At the r²SCAN+D3(BJ) level, orthorhombic ordered Ta₀.₇₅Nb₀.₂₅Pt₃ [Fmm2] (remark: doubtful: it includes the strain energy of another functional's geometry) shows an energy of formation of -0.76 eV per atom.
According to HSE06, a neutral N vacancy in Y6Al2N [Fm-3m] (36-atom cell, from the pure elements) (remark: doubtful: it includes the strain energy of another functional's geometry) has a defect formation energy of 4.10 eV.
According to r²SCAN+D3(BJ), a neutral Ga vacancy (VGa) (site 7 of 8) in rhombohedral ordered GaP₀.₁₂₅As₀.₅Sb₀.₃₇₅ [R3m] (48-atom simulation cell) has a largest spin moment on one atom of 0.324 μB.
According to r²SCAN+SOC, Bi substituting for Ta (site 2 of 2) in Ta2WMoN4 [P2/m] (1 in 8) has a density of states within about 0.4 eV of the Fermi level of 0.380 states/eV per atom.
At the r²SCAN+SOC level, Ba substituting for Sr (3-fold site) in Sr5As3 [P63/mcm] (1 in 20) shows a density of states within about 0.4 eV of the Fermi level of 0.250 states/eV per atom.
At the r²SCAN-L level, rhombohedral Ag₃GaBi₃S₈ [R-3m] shows a density of states within about 0.4 eV of the Fermi level of 0.302 states/eV per atom.
According to MACE-MPA-0 (machine-learned potential), Al substituting for Ga (8-fold site) in CaRhGa3 [I4mm] (1 in 15) has a substitution energy of -0.17 eV.
According to SOGGA, the (100) surface of monoclinic Zr₂PtGe₂ [C2/m] (8.9 Å slab) (remark: doubtful: it includes the strain energy of another functional's geometry) has a surface energy of 2.07 J/m².
According to GGA-PBEsol, LaPrNi4In2 [C2/m] has a density of 8.463 g/cm³, a mean distance to the nearest neighbour of 2.564 Å, a lattice constant a of 10.30 Å, a lattice constant b of 8.071 Å, a lattice constant c of 8.678 Å and a β of the conventional cell of 126.0 °.
According to HSE06, orthorhombic Cs₂PbBrI₃ [Immm] has a volume of 52.4 Å³ per atom.
At the r²SCAN level, a neutral Pt vacancy (Vac_Pt) (site 1 of 5) in tetragonal VMoPt₁₄ [P4/mmm] (32-atom simulation cell) shows a density of states within about 0.4 eV of the Fermi level of 1.005 states/eV per atom, a spin polarisation near the Fermi level of 12.27 % and a largest spin moment on one atom of 1.420 μB.
According to LDA, a neutral As vacancy (VAs) (site 1 of 3) in rhombohedral In₆PAs₅ [R3] (24-atom cell, chemical potentials of the pure elements) (remark: doubtful: it includes the strain energy of another functional's geometry) has a defect formation energy of 2.67 eV.
At the HSE06 level, the (10-10) surface of trigonal NiAuIn₂ [P-3m1] (7.2 Å slab) shows a calculated band gap of 0.00 eV.
According to PET-OMat-S (machine-learned potential), the (100) surface of tetragonal YRh₂Zn₄ [P4₂/mnm] (7.4 Å slab) has a surface energy of 1.34 J/m².
According to r²SCAN+rVV10, monoclinic Ba₂Cu₂HfS₅ [C2/m] has a volume of 21.8 Å³ per atom.
According to AM05, Si substituting for P in SrCaMgPAs [Cmc21] (1 in 6) (remark: doubtful: the moment doesn't fit the electron count, so bands are partly filled on this k-mesh) has a calculated widest gap near the Fermi level of 0.804 eV and a calculated gap between filled and empty levels of 0.000 eV.